{"compound": "antipolar orthorhombic Pbca HfO₂ with a lanthanum cation fraction of 6.25% and a compensating oxygen-vacancy concentration of 1.56% of O sites", "system": "lattice-matched to the polar phase's (001) plane under -1% biaxial strain, own minimum-energy orientation, cation disorder from a single Hf₃₀La₂O₆₃ SQS", "method": "r2SCAN+rVV10", "remark": "not checked against measurements", "energy relative to the polar Pca21 film [meV per formula unit]": -16.7}
{"compound": "antipolar orthorhombic (Pbca) ZrO2", "system": "clamped to the polar phase's (011) plane at -1% biaxial strain, in its own lowest orientation", "method": "DFT (LDA)", "remark": "not checked against measurements", "energy relative to the polar Pca21 film [meV per formula unit]": -14.9}
{"compound": "ZrO₂ (polar orthorhombic Pca2₁) doped with In on 6.25% of the cation sublattice and charge-balanced by vacancies on 1.56% of O sites", "system": "lattice-matched to the polar phase's (111) plane under -2% biaxial strain, own minimum-energy orientation, cation disorder from a single Zr₃₀In₂O₆₃ SQS", "method": "DFT-PBEsol", "remark": "not checked against measurements", "energy relative to the polar Pca21 film [meV per formula unit]": -0.1}
{"compound": "monoclinic (P21/c) Hf0.5Zr0.5O2 with N on 3.12% of the anion sites and compensating vacancies on 1.56% of the O sites", "system": "clamped to the polar phase's (001) plane at -2% biaxial strain, in its own lowest orientation, one quasi-random Hf16Zr16O61N2 cell", "method": "HSE06 on r2SCAN+rVV10 geometries", "remark": "not checked against measurements", "energy relative to the polar Pca21 film [meV per formula unit]": -58.5}
{"compound": "polar orthorhombic (Pca21) HfO2 with Al on 12.5% of the cation sites and compensating vacancies on 3.12% of the O sites", "system": "clamped to the polar phase's (001) plane at +2% biaxial strain, in its own lowest orientation, one quasi-random Hf28Al4O62 cell", "method": "HSE06 on r2SCAN+rVV10 geometries", "remark": "not checked against measurements; a more distorted form of the stress-free polar phase is lower; the best-oriented polar phase is strongly distorted", "energy relative to the polar Pca21 film [meV per formula unit]": -17.1}
{"compound": "yttrium and tantalum co-doped tetragonal-phase HfO₂ (P42/nmc), at 6.25% and 6.25% of cation sites, respectively", "system": "lattice-matched to the polar phase's (001) plane under 0% biaxial strain, own minimum-energy orientation, cation disorder from a single Hf₂₈Y₂Ta₂O₆₄ SQS", "method": "r2SCAN+rVV10", "remark": "this method missed its lab check; the tetragonal cell is distorted, and is tetragonal only on average", "energy relative to the polar Pca21 film [meV per formula unit]": 60.6}
{"compound": "tetragonal (P42/nmc) ZrO2 with Er on 6.25% of the cation sites and compensating vacancies on 1.56% of the O sites", "system": "clamped to the polar phase's (001) plane at -2% biaxial strain, in its own lowest orientation, one quasi-random Zr30Er2O63 cell", "method": "DFT (LDA)", "remark": "the same calculation in r2SCAN+rVV10 missed its lab check", "energy relative to the polar Pca21 film [meV per formula unit]": -37.1}
{"compound": "Hf₀.₅Zr₀.₅O₂ (polar orthorhombic Pca2₁) doped with Sc on 12.5% of the cation sublattice and charge-balanced by vacancies on 3.12% of O sites", "system": "lattice-matched to the polar phase's (111) plane under 0% biaxial strain, own minimum-energy orientation, cation disorder from a single Hf₁₄Zr₁₄Sc₄O₆₂ SQS", "method": "r2SCAN+rVV10", "remark": "not checked against measurements", "energy relative to the polar Pca21 film [meV per formula unit]": 0.0}
{"compound": "Ce-doped tetragonal HfO₂ (P42/nmc) with 12.5% of the cation sites substituted", "system": "lattice-matched to the polar phase's (001) plane under -2% biaxial strain, own minimum-energy orientation, cation disorder from a single Hf₂₈Ce₄O₆₄ SQS", "method": "DFT-PBEsol", "remark": "the same calculation in r2SCAN+rVV10 missed its lab check; the tetragonal cell is distorted, and is tetragonal only on average", "energy relative to the polar Pca21 film [meV per formula unit]": 32.4}
{"compound": "polar Pca2₁ orthorhombic Hf₀.₅Zr₀.₅O₂", "system": "lattice-matched to the polar phase's (011) plane under -1% biaxial strain, own minimum-energy orientation, cation disorder from a single Hf₁₆Zr₁₆O₆₄ SQS", "method": "DFT-r2SCAN", "remark": "not checked against measurements", "energy relative to the polar Pca21 film [meV per formula unit]": 0.0}
{"compound": "tetragonal (P42/nmc) ZrO2 with Gd on 12.5% of the cation sites and compensating vacancies on 3.12% of the O sites", "system": "clamped to the polar phase's (001) plane at 0% biaxial strain, in its own lowest orientation, one quasi-random Zr28Gd4O62 cell", "method": "DFT-PBEsol", "remark": "the same calculation in r2SCAN+rVV10 missed its lab check; a more distorted form of the stress-free polar phase is lower; the tetragonal cell is distorted, and is tetragonal only on average", "energy relative to the polar Pca21 film [meV per formula unit]": -25.2}
{"compound": "antipolar orthorhombic Pbca Hf₀.₅Zr₀.₅O₂ with a beryllium cation fraction of 3.12% and a compensating oxygen-vacancy concentration of 1.56% of O sites", "system": "lattice-matched to the polar phase's (111) plane under -2% biaxial strain, own minimum-energy orientation, cation disorder from a single Zr₁₆Hf₁₅BeO₆₃ SQS", "method": "HSE06 on r2SCAN+rVV10 geometries", "remark": "not checked against measurements", "energy relative to the polar Pca21 film [meV per formula unit]": -12.7}
{"compound": "ZrO₂ (polar orthorhombic Pca2₁) doped with Ba on 6.25% of the cation sublattice and charge-balanced by vacancies on 3.12% of O sites", "system": "lattice-matched to the polar phase's (001) plane under -2% biaxial strain, own minimum-energy orientation, cation disorder from a single Zr₃₀Ba₂O₆₂ SQS", "method": "DFT-PBEsol", "remark": "not checked against measurements", "energy relative to the polar Pca21 film [meV per formula unit]": -21.4}
{"compound": "t-ZrO₂:Be (P42/nmc) with 3.12% Be on the cation sublattice and 1.56% charge-compensating V_O on the O sublattice", "system": "lattice-matched to the polar phase's (001) plane under -2% biaxial strain, own minimum-energy orientation, cation disorder from a single Zr₃₁BeO₆₃ SQS", "method": "DFT (LDA)", "remark": "the same calculation in r2SCAN+rVV10 missed its lab check", "energy relative to the polar Pca21 film [meV per formula unit]": -45.2}
{"compound": "t-HfO₂:Sc (P42/nmc) with 6.25% Sc on the cation sublattice and 1.56% charge-compensating V_O on the O sublattice", "system": "lattice-matched to the polar phase's (111) plane under 0% biaxial strain, own minimum-energy orientation, cation disorder from a single Hf₃₀Sc₂O₆₃ SQS", "method": "DFT (LDA)", "remark": "the same calculation in r2SCAN+rVV10 missed its lab check; the tetragonal cell is distorted, and is tetragonal only on average", "energy relative to the polar Pca21 film [meV per formula unit]": 39.5}
{"compound": "ZrO₂ (polar orthorhombic Pca2₁) doped with Ga on 6.25% of the cation sublattice and charge-balanced by vacancies on 1.56% of O sites", "system": "lattice-matched to the polar phase's (001) plane under +3% biaxial strain, own minimum-energy orientation, cation disorder from a single Zr₃₀Ga₂O₆₃ SQS", "method": "DFT (LDA)", "remark": "not checked against measurements; the polar phase is strongly distorted", "energy relative to the polar Pca21 film [meV per formula unit]": -17.1}